Computed values

α-cristobalite SiO2(101) with 4.9 single silanols per nm², reaction O-H* + Si(OEt)4 + H2O → O-Si(OEt)3* + EtOH + H2O (first ligand exchange), 1.63 nm² cell / HSE06-D3(BJ)//r2SCAN+rVV10 / lowest unoccupied orbital energy of the slab on the vacuum scale after the step, once any gaseous product has left -0.79 eV
β-Si3N4(0001) with 6.0 × 10¹⁴ OH/cm² and 6.0 × 10¹⁴ NH/cm², etch step (*N)SiF3 + HF(g) + H2O(g) → *NH + H2O(g) + SiF4(g) (HF breaking the last Si-N back bond, with H2O as the proton's relay; once the site has reacted with 2 HF), 1.50 nm² surface cell / HSE06-D3(BJ)//r2SCAN+rVV10 (remark: one edge is a state of the slab's back; the reference surface relaxed to a lower form; the surface is metastable, as it has a lower form) / LUMO level of the slab before the etch step (E_vac = 0) -2.36 eV
otherwise clean GaP(001) 2×4 surface with mixed dimers, reaction PH3(g) + Cl* → PH2* + HCl(g) (exchange with a surface group; the molecule's H atom bonds to the surface group's Cl atom, and the rest of the molecule stays on the surface) at a surface Ga atom, with H bound to one P next to the site, in a cell of 2.36 nm² / HSE06-D3(BJ)//r2SCAN+rVV10 (remark: its k-points omit Γ, so the gap may be too wide) / lowest unoccupied orbital energy of the slab on the vacuum scale after the step, once any gaseous product has left -3.22 eV